{"compound": "monoclinic Cu3TaTeSe2S", "space_group": "Cm, No. 8", "method": "HSE06+D3", "computed band-gap energy [eV]": 2.12}
{"compound": "monoclinic AgSbTeO2F6", "space_group": "P21/c, No. 14", "method": "G0W0 from r2SCAN", "computed difference between the direct and fundamental G0W0 band gaps without excitonic effects [eV]": 0.00}
{"compound": "monoclinic HgZn2Te3 (010) surface", "space_group": "Cc, No. 9", "method": "the study of adsorption in HSE06 (starting from r2SCAN's structures)", "hydrogen adsorption energy calculated with the HSE06 hybrid functional [eV]": 1.37}
{"compound": "AgCdGaTe3", "space_group": "I-42d", "system": "(110) surface", "method": "r2SCAN+rVV10", "semi-local DFT ionization potential (IP) [eV]": 5.23, "depth of the conduction band minimum below the vacuum level in semilocal DFT [eV]": 4.47}
{"compound": "hexagonal Ti6AlSn", "space_group": "P-6m2, No. 187", "method": "r2SCAN+rVV10", "computed band-gap energy [eV]": 0.00}
{"compound": "tetragonal Bi15InV16O64", "space_group": "I-4m2, No. 119", "method": "GGA-PBEsol", "crystal density [g/cm³]": 6.24, "energy relative to the most stable decomposition products [meV/atom]": 7}
{"compound": "Pt5InSi", "space_group": "P4/mmm", "method": "r²SCAN", "G-modulus [GPa]": 75, "E [GPa]": 202}
{"compound": "Co7Ge8WTe8", "space_group": "P1", "method": "r²SCAN", "compression modulus [GPa]": 102}
{"compound": "hexagonal TmRh6Si4", "space_group": "P-6m2, No. 187", "method": "r²SCAN", "G-modulus [GPa]": 98, "E [GPa]": 256}
{"compound": "rhombohedral HgInAsSe", "space_group": "R3m, No. 160", "method": "HSE06 with spin-orbit coupling", "energy gap E_g from HSE06 with spin-orbit interaction [eV]": 0.09, "signed inversion gap at the HSE06 level (positive if normal, negative if inverted) [eV]": 0.09}
{"compound": "trigonal LiEuCu2P2", "space_group": "P-3m1, No. 164", "method": "r²SCAN", "crystal density [g/cm³]": 6.16, "energy relative to the most stable decomposition products [meV/atom]": -27, "E_coh per atom [eV per atom]": 3.86, "total DOS at the Fermi energy [per eV per atom]": 0.60}
{"compound": "Zr2GeAsTe2", "space_group": "P-4m2", "method": "GGA-PBEsol", "magnetic moment [μB/atom]": 0.00}
{"compound": "tetragonal CdAs2 (411) surface", "space_group": "I4122, No. 98", "method": "r2SCAN+rVV10", "surface energy γ [J/m^2]": 0.70}
{"compound": "tetragonal FeCoAl2 (101) surface", "space_group": "P4/mmm, No. 123", "method": "r²SCAN", "electron work function [eV]": 4.46}
{"compound": "orthorhombic PrSnGe (150) surface", "space_group": "Cmcm, No. 63", "method": "r2SCAN+rVV10", "surface energy γ [J/m^2]": 0.90}
{"compound": "cubic WPt", "space_group": "Fd-3m, No. 227", "method": "r²SCAN", "compression modulus [GPa]": 304}